Li4 Mn1 O6 Rh1 (C2) by r2SCAN+U => electron effective mass me* along the b direction 3.7 m₀, mn* at 5° to the bc-plane normal 7.2 m₀, effective mass mn* for electrons 5° away from the c axis 18 m₀